| formula | case | method | remark | log₁₀ of the reaction probability per gas-surface collision at 300 °C, without blocking by the layer |
|---|---|---|---|---|
| the reaction (CH3)3CNH2* → CH3C(CH2)(CH3)NH2* + H* on Ru(0001) precovered with 1.9 (Cp) per nm² | 1.59 nm² cell | harmonic transition-state theory on rev-vdW-DF2 | this method missed its lab check on clean surfaces' barriers; any barrier to entering the layer is left out; may be too fast, as any rise to the separated fragments isn't counted | -0.8 |